formula & symmetry & theory & energy of formation [eV per atom] \\
\hline
CdAg$_4$Sr & P$\bar{6}$m2 & r²SCAN & -0.20 \\
Hg$_4$MgTe$_5$ & I$\bar{4}$ & r²SCAN & -0.37 \\